{"formula": "CsAu", "sg": "C2/c", "xc": "hybrid DFT (HSE06)", "calculated smallest direct gap [eV]": 1.63}
{"formula": "ZnLa2O4", "sg": "No. 64", "xc": "hybrid DFT (HSE06)", "calculated smallest direct gap [eV]": 3.28}
{"formula": "AgTlSe", "sg": "No. 129", "xc": "r2SCAN+rVV10", "calculated smallest direct gap [eV]": 0.98}
{"formula": "Ra2LaOsO6", "sg": "Pc", "xc": "DFT (r2SCAN)", "calculated smallest direct gap [eV]": 1.58}
{"formula": "Be4CN4", "sg": "Cmcm", "xc": "DFT (PBE)", "calculated smallest direct gap [eV]": 3.83}
{"formula": "PtP4F12", "sg": "No. 217", "xc": "r2SCAN+D4", "calculated smallest direct gap [eV]": 5.55}
{"formula": "ThMnO3", "sg": "No. 62", "xc": "r2SCAN+U", "calculated smallest direct gap [eV]": 3.20}
{"formula": "2H delafossite AlAuO2", "xc": "hybrid DFT (HSE06)", "calculated smallest direct gap [eV]": 2.63}